DFT results

Q: What does HSE06 ΔSCF on r2SCAN+rVV10 geometries give for a surface Hf atom (bonded to 6 O, and to O of the adsorbate; 3.0 Å below the adsorbate-free surface's top heavy atom) beside intact adsorbed SO2 on amorphous HfO<sub>2</sub> with a surface OH density of 6.7 nm⁻² (coverage 0.84 per nm²) (remark: its lab check passed, but had no case like this; one small patch, and a learned potential made the glass; its calibration, in a metal, may not carry over; less sure for a transition metal in a compound)?
A: The core-level Hf 4f7/2 binding energy (from the vacuum level of the adsorbate-free surface, calibrated to one measured line) is 20.93 eV.